DFT results

crystal, symmetry, case, theory, density of states within about 0.4 eV of the Fermi energy [states/eV per atom]
Y₆Ge₂BiTe₃, C2/m, "Bi_Te[0] center (site 1 of 2), 36-atom simulation cell", r2SCAN meta-GGA, 0.187
CaAuZn3, C2/c, -, r2SCAN+D3(BJ)-ATM, 0.414